When cubic CaTeF6 [Fm-3m] is calculated with HSE06 hybrid DFT, the calculated minimum vertical gap between the valence and conduction bands is 5.75 eV.

We ran r2SCAN (on a learned potential's structures, which DFT didn't relax again where its forces were small, with any size correction from that potential's own relaxations) on rutile GeO2 [P42/mnm] (ion: H, by: interstitial, directions: 1) and found that its diffusion barrier of interstitial hydrogen along the most favourable path is 0.713 eV.

When triclinic Ca12Ti11SnB24O72 [P-1] is calculated with r2SCAN meta-GGA, the theoretical density is 3.35 g/cm3, the decomposition energy (negative if stable) is 4 meV atom⁻¹ and the cohesive energy is 6.59 eV/atom.

When the (10-12) surface of La3TeS2 [P-3m1] is calculated with r2SCAN meta-GGA, the work function is 2.4 eV.

We ran r2SCAN meta-GGA on cubic AlCa3O [Pm-3m] and found that its calculated energy band gap is 0.0 eV.

We ran r2SCAN meta-GGA on the (331) surface of orthorhombic Zr3Hf6O [Cmc21] and found that its surface energy per unit area is 1.9 J/m2.

When orthorhombic Ga2Co [Fddd] is calculated with r2SCAN meta-GGA, the cell volume per atom is 14 Å³/atom.

We ran GGA-PBEsol on the (11-2) surface of triclinic Ni7CoSi8 [P-1] (spin-unpolarized) and found that its surface energy per unit area is 2.2 J/m2.

When tetragonal ordered NaBr0.5Cl0.5 [P4/mmm] is calculated with r2SCAN meta-GGA, the shear modulus is 15 GPa and the E is 37 GPa.

When monoclinic SnSc4O [C2/c] is calculated with r2SCAN meta-GGA, the theoretical density is 4.49 g/cm3, the decomposition energy (negative if stable) is 111 meV atom⁻¹, the cohesive energy is 5.00 eV/atom and the DOS at the Fermi level is 0.38 per eV per atom.

We ran r2SCAN+rVV10 on the (102) surface of orthorhombic ZrBaTe3 [Pnma] (remark: may be polar) and found that its surface energy per unit area is 0.6 J/m2.

When the (010) surface of orthorhombic PtNi4La [Cmmm] is calculated with r2SCAN meta-GGA, the surface energy per unit area is 1.8 J/m2.